{"compound": "SiCl adsorbed on Ni-terminated δ-Ni2Si(100) (axes b < a < c) precovered with 9.6 SiCl per nm²", "system": "periodic surface cell of 1.05 square nanometres", "method": "rev-vdW-DF2", "remark": "the surface itself rearranges; the layer rearranges into a higher form than its reference, and a lower one may exist; an adsorbed state may be short-lived", "shortest interfacial Si–Ni bond, adsorbate Si to surface Ni [angstrom]": 2.16, "nearest-neighbour distance from adsorbate Si to surface Si [angstrom]": 2.79, "adsorbate Si–Cl bond length [angstrom]": 2.06}